B3LYP-D4/C-PCM with no outer waters predicts that [Cr(H3SiO4)(H2O)5]2+ (solvent: water) (octahedral, quartet, ligand bound by 1 O, protonated at O ×3; ligand, in any protonation state: silicate) has a bond length from Cr to the ligand's O of 1.878 Å, a shortest bond length from Cr to water of 2.011 Å and a longest bond length from Cr to water of 2.045 Å.